Simulation summary

At the HSE06 hybrid DFT level, Ba<sub>2</sub>Cu<sub>2</sub>ZrSe<sub>5</sub> (C2/m) shows an E<sub>form</sub> of -1.51 eV atom⁻¹.
According to r2SCAN meta-GGA, LuMn<sub>6</sub>Ge<sub>6</sub> (P6/mmm) has an E<sub>form</sub> of -0.29 eV atom⁻¹.
According to r²SCAN+rVV10, Y<sub>5</sub>SbSe<sub>4</sub> (Immm) has an E<sub>form</sub> of -1.91 eV atom⁻¹.
According to r2SCAN meta-GGA, CoPdSn<sub>4</sub> (P4/mmm) has an E<sub>form</sub> of -0.14 eV atom⁻¹.
According to r²SCANh, BiZn<sub>2</sub>VO<sub>6</sub> (P-1) has an E<sub>form</sub> of -1.93 eV atom⁻¹.
At the r2SCAN meta-GGA level, Th<sub>2</sub>Tl (I4/mcm) shows an E<sub>form</sub> of -0.17 eV atom⁻¹.
According to r²SCAN+rVV10, Hf<sub>3</sub>N<sub>4</sub> (Pnma) has an E<sub>form</sub> of -1.88 eV atom⁻¹.
At the HSE06 hybrid DFT level, GaGeO<sub>3</sub> (P-31m) shows an E<sub>form</sub> of -1.71 eV atom⁻¹.